We ran DFT-LDA on AgAuBi6Sn4 (#1) (remark: doubtful: it includes the strain energy of another functional's geometry) and found that its energy of mixing from AgSn2Bi3 and AuSn2Bi3 in the Cc structure is 0.225 meV/atom.